DFT results

With PET-MAD-S 1.6 (machine-learned potential), we obtain for a neutral H interstitial in Sc2HfRu3 (P4/mmm) (24-atom cell, from the pure elements) an energy of formation of -0.48 eV.
With PBEsol+DMFT, we obtain for V2CrS6 (C2/m) a theoretical band gap of 0.00 eV.
With DFT (LDA), we obtain for a neutral sodium vacancy defect in RbNa2Cu3P2 (R-3m) (32-atom supercell) a theoretical width of the largest electronic gap close to EF of 0.636 eV and a theoretical energy gap between occupied and unoccupied states of 0.000 eV.
Calculations on Hg6TeSSe4 (Cm) with DFT-r2SCAN yield a θD from elastic constants of 141.4 K.
With DFT-PBEsol, we obtain for silicon substituting for gallium in Ca2IrGaO6 (C2/m) (substituted fraction x = 1/4) a substitution energy E_sub of -2.59 eV.
With MACE-MPA-0 (machine-learned potential), we obtain for Au5Al (P-62m) an elastic stiffness c44 of 15.56 GPa, a Poisson's ratio (Voigt–Reuss–Hill average) of 0.448, a polycrystalline longitudinal sound velocity of 3.092 km s⁻¹, an isotropic aggregate VS of 0.948 km s⁻¹ and a θD from elastic constants of 123.6 K.
With r2SCAN+SOC, we obtain for an YbHg(110) slab (Pm-3m) (thickness t = 15.6 Å) a work function φ of 3.40 eV.
With DFT-r2SCAN, we obtain for a HgGeSe(110) slab (Pmn21) (thickness t = 13.3 Å) a valence band maximum below the vacuum level of 4.77 eV.
Calculations on a neutral nitrogen vacancy defect (next to 3 Nb and 3 Ti) in TiNbWN3 (P3m1) (24-atom supercell) with DFT-HSE06 yield a density of states within about 0.4 eV of the Fermi energy of 0.209 states/eV per atom.
With MS1, we obtain for Co4IrAl5 (C2/m) a theoretical band gap of 0.00 eV.
Calculations on an YRuSn3(100) slab (I4mm) (thickness t = 7.0 Å) with DFT-r2SCAN (remark: doubtful: the cell's symmetry or starting geometry may have kept it from a lower structure) yield a surface energy of 0.88 J/m2.
Calculations on HfAgAu3 (Amm2) with DFT-r2SCAN yield a mean atomic volume of 18.2 Å³ per atom.
Calculations on carbon substituting for nitrogen (next to 4 Hf and 2 W) in HfW3N2 (P4mm) (substituted fraction x = 1/8) with vdW-DF yield a density of states within about 0.4 eV of the Fermi energy of 0.350 states/eV per atom.
With rev-vdW-DF2, we obtain for In2Ga2Te5S (Cm) a ΔEf of -0.29 eV/atom.
Calculations on a neutral Al-on-In antisite (site 1 of 2) in In3Al2Sb5 (Cm) (30-atom cell, from the pure elements) with DFT-r2SCAN yield an energy of formation of -0.03 eV.
Calculations on the (100) surface of FePd3 (I4/mmm) (5.8 Å film) with DFT-r2SCAN yield a surface energy of 1.83 J/m2.
With r2SCAN-L, we obtain for a neutral B interstitial in La2Rh3Ge (R-3m) (24-atom cell, from the pure elements) (remark: doubtful: it includes the strain energy of another functional's geometry) an energy of formation of 1.85 eV.
With r2SCAN+SOC, we obtain for the (100) surface of LaRuGe (P4/nmm) (4.3 Å film) a work function φ of 3.32 eV.
With DFT-r2SCAN, we obtain for niobium substituting for scandium (next to 10 In and 2 Sc) in Sc3In7 (P-1) (substituted fraction x = 1/9) an a-axis length of 4.381 angstrom, a b-axis length of 6.294 angstrom, a c-axis lattice parameter of 8.505 angstrom, a mean distance between the dopant and its 12 nearest neighbours of 3.131 angstrom and a ΔV_atom/V_atom of -1.427 %.
Calculations on a neutral gallium-on-aluminum antisite (site 3 of 4) in Ga3Al4P6As (R3m) (56-atom supercell) with HSEsol yield a theoretical width of the largest electronic gap close to EF of 1.729 eV and a theoretical energy gap between occupied and unoccupied states of 1.729 eV.
With DFT-r2SCAN, we obtain for MnOF2 (P21/c) an a-axis length of 7.486 angstrom, a b-axis length of 4.841 angstrom, a c-axis lattice parameter of 5.766 angstrom, a ρ_calc of 3.541 g/cc, a mean nearest-neighbour (NN) spacing of 1.820 angstrom and a β (conventional cell) of 102.1 deg.
Calculations on a TaW2Mo8(110) slab (C2/m) (thickness t = 8.3 Å) with r2SCAN+SOC (remark: doubtful: it includes the strain energy of another functional's geometry) yield a surface energy of 3.44 J/m2.
Calculations on a hexagonal diamond Si(10-11) slab (H-capped slab of thickness 7.3 Å) with DFT-HSE06 yield a valence band maximum below the vacuum level of 5.16 eV.
With DFT-PBEsol, we obtain for a neutral tin-on-platinum antisite (site 4 of 4) in Pt9ZnSn2 (P4/mmm) (24-atom supercell) a density of states within about 0.4 eV of the Fermi energy of 0.314 states/eV per atom.